We ran LAK ΔSCF on r2SCAN geometries on an O atom (neighbours Ga at 1.84 Å (which has 4 O), Zn at 1.99 Å (4 O), In at 2.11 Å (5 O), In at 2.61 Å (4 O); 3.28 Å from the defect) at an O vacancy with one H 2.6 Å away (charge -1; as H on metal; the missing O was bonded to 2 In and 2 Zn; the metals nearest to the vacant site are In at 1.6 Å, In at 2.0 Å, Zn at 2.2 Å, Zn at 2.3 Å and Ga at 3.4 Å) in low-density amorphous structure of InGaZnO4 at 5.24 grams per cubic centimetre (remark: not checked against measurements; a learned potential made the glass; metals trap two of the electrons, and in HSE06 such forms are almost never as stable as charge +1; without the cell's charged background, about 0.2 eV higher per unit of positive charge) and found that its core-level O 1s binding-energy shift (relative to its element's mean in the defect-free film) is -0.47 eV.
When an O atom (neighbours Ga at 1.87 Å (which has 4 O), Zn at 1.93 Å (4 O), In at 2.23 Å (6 O); 1.43 Å from the defect) at an O vacancy (charge +2; the missing O was bonded to 2 Ga and 1 Zn; nearest metals Zn at 2.0 Å, Ga at 2.3 Å, Ga at 2.6 Å, In at 3.0 Å and Ga at 3.7 Å) in amorphous multicomponent oxide with In, Ga and Zn cations in a mole ratio of 1:4:1 is calculated with HSE06 ΔSCF on r2SCAN geometries (remark: not checked against measurements; a learned potential made the glass; includes a lasting rearrangement of the glass; without the cell's charged background, about 0.2 eV higher per unit of positive charge), the core-level O 1s binding-energy shift (relative to its element's mean in the defect-free film) is -0.23 eV.
We ran r2SCAN ΔSCF on an O atom (neighbours Ga at 1.86 Å (which has 4 O), Zn at 2.00 Å (4 O), In at 2.19 Å (5 O), In at 2.57 Å (4 O); 2.23 Å from the defect) at an O vacancy (charge 0; the missing O was bonded to 2 In and 1 Ga; nearest metals In at 1.5 Å, In at 2.0 Å, Ga at 2.1 Å, Ga at 3.2 Å and Zn at 3.4 Å) in amorphous multicomponent oxide with In, Ga and Zn cations in a mole ratio of 2:1:2 (remark: not checked against measurements; a learned potential made the glass) and found that its core-level O 1s binding-energy shift (relative to its element's mean in the defect-free film) is -0.04 eV.
When an O atom (of a hydroxyl; neighbours Ga at 1.91 Å (which has 4 O), Zn at 2.06 Å (4 O), Zn at 2.15 Å (4 O); H at 0.980 Å; 0.98 Å from the defect) at interstitial H (charge -1; as a hydroxyl; nearest metals Ga at 2.4 Å, Zn at 2.4 Å, Zn at 2.5 Å, Zn at 2.6 Å and Zn at 2.7 Å) in amorphous Ga-Zn mixed oxide with a molar Ga-to-Zn ratio of 1:2 is calculated with LAK ΔSCF on r2SCAN geometries (remark: a learned potential made the glass; metals trap two of the electrons, and in HSE06 such forms are almost never as stable as charge +1; without the cell's charged background, about 0.2 eV higher per unit of positive charge), the core-level O 1s binding-energy shift (relative to its element's mean in the defect-free film) is 1.96 eV.
We ran PBEsol ΔSCF on r2SCAN+rVV10 geometries on an O atom (in C10H14IrO4; bonded to C and Ir; O-C 1.28 Å, O-Ir 1.99 Å; one of 2 alike) of the adsorbed product of the step O-H* + Ir(acac)3 → O-Ir(acac)2* + Hacac on hydroxylated alpha-phase Al2O3 (0001) with 15.3 × 10¹⁴ bridging OH groups per cm² (surface coverage 0.73 nm⁻²) (remark: not checked against measurements; the product may have lower forms) and found that its core-level O 1s binding-energy shift (relative to O bonded to C and Ir in gaseous Ir(acac)3) is -0.86 eV.
When an O atom (neighbours Zn at 1.90 Å (which has 4 O), Zn at 1.98 Å (4 O), Zn at 2.04 Å (4 O), Zn at 2.05 Å (5 O)) in amorphous In-Zn oxide (In:Zn = 1:3) (defect-free, quenched sample 5) is calculated with HSE06 ΔSCF on r2SCAN geometries (remark: not checked against measurements; a learned potential made the glass), the core-level O 1s binding-energy shift (relative to its element's mean in the defect-free film) is -0.26 eV.
We ran r2SCAN ΔSCF on Hf on Zr's site next to La on Zr's site in monoclinic ZrO2 [P21/c] (charge -1, atom: O with 2 Zr at 1.98 to 2.09 Å and 1 La at 2.26 Å, 2.3 Å from the defect) (remark: such values missed their lab check) and found that its core-level O 1s binding-energy shift (relative to the same site in the perfect crystal) is -0.48 eV, its core-level O 1s binding-energy shift (relative to the mean over O's sites in the perfect crystal) is -0.70 eV, its initial-state part of the O 1s shift (relative to the same site in the perfect crystal) is -0.51 eV and its final-state (screening) part of the O 1s shift (relative to the same site in the perfect crystal) is 0.03 eV.
We ran r2SCAN ΔSCF on r2SCAN+rVV10 geometries on an O atom (in C7H9MgO3; bonded to 2 O) of the adsorbed product of the step O-Mg(EtCp)* + O3 → O-Mg(EtCpO3)* (earlier: Mg(EtCp)2 binds at O-H and loses EtCp as EtCpH) on (101) surface of α-cristobalite SiO2 with a single-silanol density of 4.9 nm⁻² (surface coverage 0.61 nm⁻²) (remark: not checked against measurements; the product may have lower forms; less sure, as electrons probably drifted into a level that the hole pulls down) and found that its core-level O 1s binding-energy shift (relative to O bonded to 2 O in gaseous O3) is -8.39 eV and its final-state (screening) part of the O 1s shift (relative to O bonded to 2 O in gaseous O3) is -2.49 eV.
We ran PBEsol ΔSCF on r2SCAN+rVV10 geometries on an O atom (bonded to Mo; accepting an H bond from N; one of 2 alike) of intact adsorbed MoO2Cl2 on GaN(10-10) with one NH2 on each surface Ga atom and one H on each surface N atom (surface coverage 1.01 nm⁻²) (remark: not checked against measurements; less sure, as electrons probably drifted into a level that the hole pulls down) and found that its core-level O 1s binding-energy shift (relative to O bonded to Mo in gaseous MoO2Cl2) is -3.63 eV.
When an O atom (bonded to 1 Zn at 1.95 Å and 2 In at 2.01 to 2.06 Å; 5.6 Å from the defect's centre; 4.5 Å into the amorphous InGaZnO4 from the other interface) at an O vacancy (charge 0; 6.3 Å into the amorphous InGaZnO4 from the interface) in a stack of amorphous HfO2 on amorphous InGaZnO4 is calculated with r2SCAN ΔSCF on HSE06 geometries (remark: atoms' shifts narrowly missed their lab check; one small model of the interface; includes a wider rearrangement of the stack), the core-level O 1s binding-energy shift (relative to the same atom without the defect) is -0.09 eV.
We ran HSE06 ΔSCF on r2SCAN geometries on the Zr-H pair (Zr_Ga–H_i) in β-Ga2O3 (charge 0, on the Ga site with 6 O at 1.94 to 2.07 Å, atom: O with 2 Ga at 1.86 Å and 1 Zr at 2.07 Å, 2.1 Å from the defect) (remark: such values missed their lab check) and found that its core-level O 1s binding-energy shift (relative to the same site in the perfect crystal) is 0.21 eV and its core-level O 1s binding-energy shift (relative to the mean over O's sites in the perfect crystal) is 0.34 eV.
When the Ge-vacancy pair (Ge_Y–V_O) in C-type Y2O3 (charge -1, on the Y site with 6 O at 2.25 to 2.33 Å, atom: O with 1 Ge at 1.91 Å and 3 Y at 2.32 to 2.36 Å, 1.9 Å from the defect) is calculated with r2SCAN ΔSCF (remark: such values missed their lab check), the core-level O 1s binding-energy shift (relative to the perfect crystal) is 0.18 eV, the initial-state part of the O 1s shift (relative to the perfect crystal) is 0.43 eV and the final-state (screening) part of the O 1s shift (relative to the perfect crystal) is -0.25 eV.
We ran r2SCAN ΔSCF on Y on Sn's site next to interstitial H in α-SnO [P4/nmm] (charge 0, atom: O with 3 Sn at 2.20 to 2.25 Å and 1 Y at 2.22 Å, 2.2 Å from the defect) (remark: such values missed their lab check) and found that its core-level O 1s binding-energy shift (relative to the perfect crystal) is 0.04 eV, its initial-state part of the O 1s shift (relative to the perfect crystal) is -0.11 eV and its final-state (screening) part of the O 1s shift (relative to the perfect crystal) is 0.15 eV.
When an O atom (neighbours Ga at 1.83 Å (which has 4 O), In at 2.10 Å (5 O), In at 2.26 Å (5 O)) in amorphous In-Ga mixed oxide with a molar In-to-Ga ratio of 1:2 (quenched sample no. 4, free of defects) is calculated with HSE06 ΔSCF on r2SCAN geometries (remark: not checked against measurements; a learned potential made the glass), the core-level O 1s binding-energy shift (relative to its element's mean in the defect-free film) is 0.16 eV.
We ran HSE06 ΔSCF on r2SCAN geometries on the O atom (of those within 4 Å) whose 1s level changes most at an O vacancy (charge 0) in amorphous multicomponent oxide with In, Ga and Zn cations in a mole ratio of 2:1:3 (remark: not checked against measurements; a learned potential made the glass; some sites may ionize in a larger cell; some sites include a lasting rearrangement of the glass) and found that its core-level O 1s binding-energy shift (relative to its element's mean in the defect-free film, mean over the 5 sites where it's bonded to 1 In, 1 Ga and 2 Zn) is 0.31 eV.
We ran RPBE ΔSCF on r2SCAN+rVV10 geometries on an O atom (bonded to C and Ti) of intact adsorbed Ti(OMe)4 on CoSi2(111) (bare, Si-Co-Si termination) (surface coverage 0.91 nm⁻²) (remark: not checked against measurements; the hole is probably overscreened in this small cell) and found that its core-level O 1s binding-energy shift (relative to O bonded to C and Ti in gaseous Ti(OMe)4, after adding the adsorbate-free surface's work function) is -0.19 eV.
We ran HSE06 ΔSCF on r2SCAN geometries on an O atom (neighbours In at 2.06 Å (which has 6 O), In at 2.06 Å (7 O), In at 2.08 Å (6 O)) in amorphous In-Ga mixed oxide with a molar In-to-Ga ratio of 2:1 (quenched sample no. 7, free of defects) (remark: not checked against measurements; a learned potential made the glass) and found that its core-level O 1s binding-energy shift (relative to its element's mean in the defect-free film) is -0.57 eV.
When an O atom (neighbours Ga at 1.85 Å (which has 4 O), In at 2.19 Å (6 O), In at 2.43 Å (5 O), In at 2.50 Å (6 O); 2.85 Å from the defect) at interstitial H (charge -1; as H on metal; nearest metals In at 1.7 Å, In at 3.0 Å, Ga at 3.1 Å, Ga at 3.3 Å and Ga at 3.6 Å) in amorphous multicomponent oxide with In, Ga and Zn cations in a mole ratio of 2:3:1 is calculated with LAK ΔSCF on r2SCAN geometries (remark: not checked against measurements; a learned potential made the glass; usually not the lowest form at this charge; without the cell's charged background, about 0.2 eV higher per unit of positive charge), the core-level O 1s binding-energy shift (relative to its element's mean in the defect-free film) is -0.29 eV.
We ran r2SCAN ΔSCF on r2SCAN+rVV10 geometries on an O atom (bonded to 2 H, and to Ti of the surface; donating 2 H bonds to O) of intact adsorbed H2O on clean (101) face of TiO2 in the anatase structure (surface coverage 0.86 nm⁻²) (remark: not checked against measurements) and found that its core-level O 1s binding-energy shift (relative to O bonded to 2 H in gaseous H2O) is -0.52 eV, its initial-state part of the O 1s shift (relative to O bonded to 2 H in gaseous H2O) is 1.79 eV and its final-state (screening) part of the O 1s shift (relative to O bonded to 2 H in gaseous H2O) is -2.31 eV.
When the O-vacancy pair (O_P–V_Ga) in zincblende GaP [F-43m, No. 216] (charge -2, atom: O with 3 Ga at 1.99 Å, part of the defect) is calculated with HSE06 ΔSCF on r2SCAN geometries (remark: such values missed their lab check; one k-point can split like atoms by about 0.3 eV), the core-level O 1s binding-energy shift (relative to O on P's site at charge +1) is -0.82 eV.
When an added O atom (bonded to 4 Ti at 1.90 to 2.01 Å; 2.6 Å into the electrode from the electrode's outer plane that the polarization points towards) at interstitial O (2.6 Å into the electrode from the electrode's outer plane that the polarization points towards) in a stack of TiN(111)/o-Hf0.5Zr0.5O2/TiN(111) capacitor is calculated with LAK ΔSCF on r2SCAN geometries (remark: atoms' shifts narrowly missed their lab check; one small model of the interface; a lower structure may be missing; the stack's own moments are left out; the shift's zero is unsure by a few tenths of an eV; includes this model's interface dipole), the core-level O 1s binding-energy shift (relative to the mean line 3 to 5.5 Å from the metal in the orthorhombic Hf0.5Zr0.5O2 without the defect) is -1.35 eV.
When an O atom (bonded to 2 Al at 1.80 to 1.96 Å and 1 Ge at 1.89 Å; 2.1 Å from the defect's centre; 1.8 Å into the amorphous Al2O3 from the interface) at a Ge dangling bond (backed by three Ge) with added F (charge 0; 0.4 Å into the amorphous Al2O3 from the interface) in a stack of Al2O3-on-germanium system with (001) substrate orientation is calculated with r2SCAN ΔSCF on HSE06 geometries (remark: atoms' shifts narrowly missed their lab check; one small model of the interface; the defect has rebonded away from its first site), the core-level O 1s binding-energy shift (relative to the mean line inside the amorphous Al2O3 without the defect) is -0.49 eV.
We ran HSE06 ΔSCF on an O atom (bonded to 1 H at 1.05 Å, 2 Hf at 2.15 Å and 1 In at 2.26 Å; bonded to the added H; 1.7 Å into the amorphous HfO2 from the interface) at Al on In's site with added H (charge +1; 1.0 Å into the amorphous HfO2 from the interface) in a stack of a-HfO2 on a-In2O3 (remark: atoms' shifts narrowly missed their lab check; one small model of the interface; includes this model's interface dipole) and found that its core-level O 1s binding-energy shift (relative to the mean line inside the amorphous In2O3 without the defect) is 1.17 eV.
When an O atom (neighbours Ga at 1.83 Å (which has 4 O), In at 2.05 Å (5 O), In at 2.14 Å (5 O); 2.46 Å from the defect) at an O vacancy holding one H (charge +1; as H on metal; the missing O was bonded to 2 In and 1 Ga; nearest metals Ga at 1.7 Å, In at 2.4 Å, In at 2.6 Å, In at 3.3 Å and In at 3.6 Å) in amorphous multicomponent oxide with In, Ga and Zn cations in a mole ratio of 4:1:1 is calculated with LAK ΔSCF on r2SCAN geometries (remark: not checked against measurements; a learned potential made the glass; without the cell's charged background, about 0.2 eV higher per unit of positive charge), the core-level O 1s binding-energy shift (relative to its element's mean in the defect-free film) is 0.61 eV.